MgGa2S4 in P-42m was studied in HSE06 (remark: without LO-TO splitting), where its highest phonon wavenumber at q = 0 (without LO–TO splitting) equals 359 cm^-1.
Al4 Ga2 N5 P1 in P3m1 (+0.75% biaxial strain in the (11-20) plane) was studied in PBEsol, where its lowest optical-branch frequency at the BZ center (negative for an imaginary mode) equals 69.15 cm^-1.
Nb1 Ru3 in Pm$\bar{3}$m (on the lattice of NbNi3) was studied in MACE-MPA-0 (machine-learned potential) (remark: without LO-TO splitting), where its highest phonon wavenumber at q = 0 (without LO–TO splitting) equals 284 cm^-1.
Ga3 Pd2 in P$\bar{3}$m1 was studied in HSE12s, where its electronic DOS in a window of about ±0.2 eV centered on the Fermi energy equals 0.234 states/eV per atom.
Within r2SCAN-L, ordered ScP$_{0.25}$As$_{0.75}$ in Cmmm is found to have an electronic DOS in a window of about ±0.2 eV centered on the Fermi energy of 0.114 states/eV per atom.
Within HSE06, Ca1 Cs2 F2 H2 in I4/mmm (at 1 GPa) is found to have a calculated band gap of 4.6 eV.
Within r2SCAN, In3GaSe4 in Cmcm is found to have a m$_{e}$* of 0.46 m_0.
Within HSE06, Ge3Si11 in R3m (+0.8% uniaxial strain along [1-100]) is found to have a lowest optical-branch frequency at the BZ center (negative for an imaginary mode) of 56.03 cm^-1.